Computed values

According to r2SCAN+rVV10, cubic lithium(100)/tetragonal manganese aluminum (001), coincidence cell 2 has a work of separation of 2.07 J/m^2, a minimum interfacial distance of 2.72 Å and a contact potential difference of -1.44 eV. At the r2SCAN+rVV10 level, cubic platinum(111)/rhombohedral bismuth telluride (0001) (remark: this method failed a lab check: work of separation) shows a work of separation of 1.59 J/m^2. At the r2SCAN+rVV10 level, orthorhombic ruthenium diarsenide (010)/tetragonal copper indium diselenide (103) shows a work of separation of 0.896 J/m^2, a minimum interfacial distance of 2.58 Å and an interface dipole of -0.403 eV. According to r2SCAN+rVV10, Im-3m Nb(110) on P63/mmc Zr(0001) has a work of separation of 3.96 J/m^2, a minimum interfacial distance of 2.72 Å and a contact potential difference of 0.302 eV. According to r2SCAN+rVV10, tetragonal Bi<sub>2</sub>OS<sub>2</sub>(001)/orthorhombic barium hydride (001), coincidence cell 2 has a work of separation of 0.455 J/m^2, a minimum interfacial distance of 2.66 Å and an interface dipole of 1.23 eV. According to r2SCAN+rVV10, hexagonal beryllium(0001)/cubic lead(111) has a work of separation of 1.45 J/m^2, a minimum interfacial distance of 2.68 Å and a contact potential difference of 1.81 eV. According to r2SCAN+rVV10, tetragonal dimolybdenum nitride (101)/orthorhombic bismuth tantalate (010) (remark: this method failed a lab check: work of separation) has a work of separation of 2.39 J/m^2. According to r2SCAN+rVV10, tetragonal SrTiN<sub>2</sub>(001)/cubic CsHgF<sub>3</sub>(110) has a work of separation of 1.23 J/m^2, a minimum interfacial distance of 2.32 Å and an interface dipole of -2.53 eV. According to r2SCAN+rVV10, hexagonal holmium(0001)/cubic titanium nitride (100) has a work of separation of 2.49 J/m^2, a minimum interfacial distance of 2.35 Å and a contact potential difference of 0.602 eV. At the r2SCAN+rVV10 level, P63/mmc GaS(0001) on Immm Na2PtO2(001) shows a work of separation of 0.385 J/m^2, a minimum interfacial distance of 2.99 Å and an interface dipole of 1.18 eV. At the r2SCAN+rVV10 level, tetragonal platinum(II) sulfide (100)/orthorhombic strontium zinc oxide (101) shows a work of separation of 1.85 J/m^2, a minimum interfacial distance of 2.14 Å and an interface dipole of 1.84 eV. At the r2SCAN+rVV10 level, cubic strontium titanate (100)/tetragonal Th<sub>2</sub>N<sub>2</sub>Te(102) shows a work of separation of 1.89 J/m^2, a minimum interfacial distance of 1.88 Å and an interface dipole of 0.758 eV. According to r2SCAN+rVV10, C2/m Sc2Si2O7(110) on I-42d AgAlS2(101) has a work of separation of 0.855 J/m^2, a minimum interfacial distance of 1.75 Å and an interface dipole of -1.08 eV. At the r2SCAN+rVV10 level, Pnma MoO3(100) on Fm-3m BaF2(111) shows a work of separation of 0.255 J/m^2, a minimum interfacial distance of 2.84 Å and an interface dipole of 0.0247 eV. At the r2SCAN+rVV10 level, F-43m ZnS(110) on F-43m BN(110) shows a work of separation of 0.210 J/m^2, a minimum interfacial distance of 2.05 Å and an interface dipole of -0.304 eV. At the r2SCAN+rVV10 level, rhombohedral diyttrium carbide (0001)/cubic rhodium(111) shows a work of separation of 4.16 J/m^2, a minimum interfacial distance of 2.67 Å and a contact potential difference of -1.14 eV. At the r2SCAN+rVV10 level, R-3m RbHoSe2(10-14) on R3m RbIO3(11-20) shows a work of separation of 0.496 J/m^2, a minimum interfacial distance of 2.27 Å and an interface dipole of 0.225 eV. According to r2SCAN+rVV10, rhombohedral LiRhO<sub>2</sub>(0001)/cubic silicon(110) has a work of separation of 1.14 J/m^2, a minimum interfacial distance of 1.62 Å and an interface dipole of -3.24 eV. According to r2SCAN+rVV10, orthorhombic nickel diantimonide (101)/cubic germanium(100) (remark: this method failed a lab check: work of separation) has a work of separation of 1.34 J/m^2. According to r2SCAN+rVV10, cubic niobium(110)/cubic TbMg(110) has a work of separation of 2.86 J/m^2, a minimum interfacial distance of 3.02 Å and a contact potential difference of 1.03 eV. At the r2SCAN+rVV10 level, hexagonal copper(II) sulfide (0001)/tungsten(100) [Im-3m], coincidence cell 2 shows a work of separation of 4.54 J/m^2, a minimum interfacial distance of 2.26 Å and a contact potential difference of -0.733 eV. At the r2SCAN+rVV10 level, orthorhombic molybdenum trioxide (100)/tetragonal gold(I) iodide (001) shows a work of separation of 0.216 J/m^2, a minimum interfacial distance of 3.07 Å and an interface dipole of 1.83 eV. According to r2SCAN+rVV10, P42/mnm MoO2(100) on C2/m As2Te3(100) (remark: this method failed a lab check: work of separation) has a work of separation of 0.331 J/m^2. At the r2SCAN+rVV10 level, F-43m GaAs(110) on Fm-3m CaSe(100) shows a work of separation of 0.283 J/m^2, a minimum interfacial distance of 3.36 Å and an interface dipole of 0.279 eV.